Simulation summary

GGA-PBEsol run on α-cristobalite SiO2(101) surface with 4.9 OCH3/nm², band of the O-C stretch of CH3 bonded to O (mixed with the Si-O stretch of O bonded to C and Si; 8 modes per cell), 1.6 nm² cell (remark: not checked against measurements) finished: infrared intensity per cell for polarization perpendicular to the surface = 170 km/mol